Calculations on Ag5Ge (Cmmm) with r²SCAN yield a volume per atom of 17.3 Å3/atom.
Calculations on Na2NpCl5 (Cmcm, no. 63) with r2SCAN+U yield a volume per atom of 31.6 Å3/atom.